{"formula": "Ag4Hg2Sn2SOTe6", "sg": "Cm", "xc": "r²SCAN", "energy of mixing from Ag2HgSnSTe3 and Ag2HgSnOTe3 in the Cm structure [meV/atom]": 1.656}